compound & case & method & total intrinsic atomic orbital charge on the outer waters [e] \\
\hline
aqueous [SbBr(OH)2(H2O)] & seesaw, singlet & ωB97M-V/SMD//B3LYP-D4 with 12 explicit outer waters & 0.08 \\
aqueous [Cr(SO4)2(H2O)4]⁻ & octahedral, quartet, ligand bound by 2 sulfuryl O; ligand, in any protonation state: sulfate & ωB97M-V/SMD//B3LYP-D4 with 12 explicit outer waters & 0.09 \\
[Ni(C$_5$H$_7$O$_2$)$_2$(H$_2$O)$_2$](aq) & octahedral, triplet, ligand bound by 4 carbonyl O; ligand, in any protonation state: acetylacetonate & ωB97M-V/SMD//B3LYP-D4 with 12 explicit outer waters & -0.15 \\
[TeF$_3$(OH)(H$_2$O)](aq) & square pyramidal, singlet & ωB97M-V/SMD//B3LYP-D4 with 12 explicit outer waters & 0.20 \\
aqueous [Mn(SO4)(H2O)5]⁺ & octahedral, quintet, ligand bound by 1 sulfuryl O; ligand, in any protonation state: sulfate & ωB97M-V/SMD//B3LYP-D4 with 12 explicit outer waters & 0.54 \\
[Ce(C$_2$H$_5$NO$_2$)$_2$(OH)$_2$(H$_2$O)$_4$]2+ in water & dodecahedral, singlet, ligand bound by 2 carboxyl O, protonated at amine N ×2; ligand, in any protonation state: glycinate & ωB97M-V/SMD//B3LYP-D4 with 12 explicit outer waters & 0.22 \\
[Ag(C$_2$H$_3$O$_2$)$_2$(H$_2$O)]⁻ anion in water & T-shaped, singlet, ligand bound by 2 carboxyl O; ligand, in any protonation state: acetate & ωB97M-V/SMD//B3LYP-D4 with 12 explicit outer waters & -0.37 \\
aqueous [Mg(C$_6$H$_5$O$_7$)(OH)(H$_2$O)$_2$]²⁻ ion & octahedral, singlet, ligand bound by 1 alcohol OH and 2 carboxyl O, protonated at coordinated alcohol O; ligand, in any protonation state: citrate & ωB97M-V/SMD//B3LYP-D4 with 12 explicit outer waters & -0.64 \\
[CeF4(OH)(H2O)2]⁻ in aqueous solution & pentagonal bipyramidal, singlet & ωB97M-V/SMD//B3LYP-D4 with 12 explicit outer waters & -0.20 \\
[Mn(C$_2$H$_4$NO$_2$)$_2$(H$_2$O)$_2$](aq) & octahedral, sextet, ligand bound by 2 amine N and 2 carboxyl O; ligand, in any protonation state: glycinate & ωB97M-V/SMD//B3LYP-D4 with 12 explicit outer waters & -0.13 \\
[Cr(H$_3$SiO$_4$)$_2$(H$_2$O)$_4$]⁺(aq) & octahedral, quartet, ligand bound by 2 O, protonated at O ×6; ligand, in any protonation state: silicate & ωB97M-V/SMD//B3LYP-D4 with 12 explicit outer waters & 0.49 \\
aqueous [TaO(C$_6$H$_4$O$_2$)(OH)$_3$]²⁻ ion & octahedral, singlet, ligand bound by 2 phenolic O; ligand, in any protonation state: catecholate & ωB97M-V/SMD//B3LYP-D4 with 12 explicit outer waters & -0.62 \\
[TeF$_4$(OH)]⁻ anion in water & square pyramidal, singlet & ωB97M-V/SMD//B3LYP-D4 with 12 explicit outer waters & -0.17 \\
[VO(SO$_4$)(H$_2$O)$_4$](aq) & octahedral, doublet, ligand bound by 1 sulfuryl O; ligand, in any protonation state: sulfate & ωB97M-V/SMD//B3LYP-D4 with 12 explicit outer waters & 0.26 \\
aqueous [WO$_2$(C$_2$H$_2$O$_3$)(OH)$_2$]²⁻ ion & octahedral, singlet, ligand bound by 1 alcohol O and 1 carboxyl O; ligand, in any protonation state: glycolate & ωB97M-V/SMD//B3LYP-D4 with 12 explicit outer waters & -0.46 \\
[Cr(SO$_4$)(OH)(H$_2$O)$_4$](aq) & octahedral, quartet, ligand bound by 1 sulfuryl O; ligand, in any protonation state: sulfate & ωB97M-V/SMD//B3LYP-D4 with 12 explicit outer waters & 0.13 \\
[WO(C$_7$H$_4$O$_3$)(OH)$_2$(H$_2$O)](aq) & octahedral, singlet, ligand bound by 1 carboxyl O and 1 phenolic O; ligand, in any protonation state: salicylate & ωB97M-V/SMD//B3LYP-D4 with 12 explicit outer waters & 0.19 \\
aqueous [Y(C3H2O4)2(H2O)5]⁻ & square antiprismatic, singlet, ligand bound by 3 carboxyl O; ligand, in any protonation state: malonate & ωB97M-V/SMD//B3LYP-D4 with 12 explicit outer waters & -0.11 \\
aqueous [Ge(C6H5O)(OH)5]²⁻ & octahedral, singlet, ligand bound by 1 phenolic O; ligand, in any protonation state: phenolate & ωB97M-V/SMD//B3LYP-D4 with 12 explicit outer waters & -0.77 \\